With HSE06, we obtain for the V_O + 2H defect close to the Si$_4$O$_5$N$_2$/Si(001) interface (1.5 Å deep in a-Si$_4$O$_5$N$_2$, measured from interface 1) (remark: one site in one model; its depth differs with its charge; this method missed its lab check) an isotropic HFCC (29Si) of the atom with the largest spin population, charge state +1 of -705.3 MHz.
With HSE06, we obtain for an N vacancy with added F near the interface of SiO2 on the polar faces of GaN (3.9 Å into the GaN from interface 1, the Ga face, (0001), of GaN against SiO2) (remark: one site in one model; this method missed its lab check) an isotropic HFCC (69Ga) of the atom with the largest spin population, charge state +1 of 1749.3 MHz.